First-principles data

We ran HSE06 hybrid DFT on In2Ga2STe3 [R3m] and found that its density of states within about 0.2 eV of the Fermi level is 0.309 states/eV per atom.